Computed values

We ran GGA-PBEsol on Te incorporated on the Sb sublattice in In4P2AsSb (space group P1, No. 1) (sublattice concentration 1/4) (remark: doubtful) and found that its energy of substitution is -0.06 eV.

When As incorporated on the S sublattice (site 2 of 4) in titanium molybdenum sulfide TiMoS4 (space group R3m, No. 160) (sublattice concentration 1/16) is calculated with MACE-MPA-0 (machine-learned potential) (remark: doubtful: it includes the strain energy of another functional's geometry), the energy of substitution is 1.50 eV.

We ran SevenNet-l3i5 (machine-learned potential) on F incorporated on the O sublattice (site 6 of 6) in ordered In0.5Ga1.5O3 (space group Cm, No. 8) (sublattice concentration 1/18) and found that its energy of substitution is -0.20 eV.

When Pb incorporated on the Al sublattice in indium aluminum antimonide In2AlSb3 (space group I-4m2, No. 119) (sublattice concentration 1/5) is calculated with r²SCAN, the energy of substitution is 1.03 eV.

We ran rev-vdW-DF2 on Ga incorporated on the Si sublattice in FeSi-type RuSi (space group P213, No. 198) (sublattice concentration 1/16) (remark: doubtful: it includes the strain energy of another functional's geometry) and found that its energy of substitution is 0.69 eV.

When Mg incorporated on the Li sublattice in ilmenite-type LiNbO3 (space group R-3, No. 148) (sublattice concentration 1/8) is calculated with PET-OMat-S (machine-learned potential), the energy of substitution is -1.19 eV.

When Ni incorporated on the Co sublattice in intermetallic Co2Pd (space group P-3m1, No. 164) (sublattice concentration 1/18) is calculated with PET-OMat-S (machine-learned potential), the energy of substitution is -0.06 eV.

When As incorporated on the Se sublattice (site 1 of 3) in W3MoSe3Te5 (space group Pm, No. 6) (sublattice concentration 1/6) is calculated with PBE+D3(BJ), the energy of substitution is 0.96 eV.